Calculated properties

DFT (r2SCAN) gives Cu<sub>2</sub>Au<sub>6</sub>Al (No. 69) a Drude plasma energy ħΩ_p of 7.33 eV, a root-mean-square Fermi velocity of 10.7 ×10⁵ m/s, a product of electrical resistivity ρ and carrier mean free path λ of 10.1 ×10⁻¹⁶ Ω m², a lowest plasma frequency ω<sub>p</sub> of 6.82 eV, a largest principal plasma frequency of 7.74 eV and a ρ<sub>0λ</sub> along the best axis of 9.14 ×10⁻¹⁶ Ω m².